Computed values

compound, space group, method, remark, formation energy referenced to the P1 phases of BaAg2SnSe3Te and BaAg2SnS3Te [meV per atom]
SnAg2BaSeS2Te, "P1, triclinic", mBEEF, doubtful: it includes the strain energy of another functional's geometry, 2.533